PET-OMat-S+D3(BJ) (machine-learned potential) gives VTi₂HfO₈ in #8 a volume of 12.6 Å^3/atom.

MACE-MPA-0 (machine-learned potential) predicts that AlGa₂InO₆ in #146 (under uniaxial strain of +1% in the [0001] direction) has a volume of 10.4 Å^3/atom.